{"formula": "amorphous ternary oxide containing indium and gallium in a mole ratio of 1 to 1", "case": "O atom (bonded to 1 In and 2 Ga; 3.42 Å from the defect) at an O vacancy (charge 0; the missing O was bonded to 4 In; nearest metals In at 1.7 Å, In at 2.1 Å, In at 2.5 Å, In at 2.6 Å and Ga at 3.8 Å)", "xc": "LAK on r²SCAN geometries", "remark": "such values missed their lab check; a learned potential made the glass; includes a lasting rearrangement of the glass", "¹⁷O C_Q [MHz]": 4.51}